Calculated properties

With DFT-LDA, we obtain for In₄SrBaO₈ in Pm (remark: doubtful: it includes the strain energy of another functional's geometry) an E_mix (ref. BaIn₂O₄ and SrIn₂O₄, both P21/m) of 6.280 meV per atom.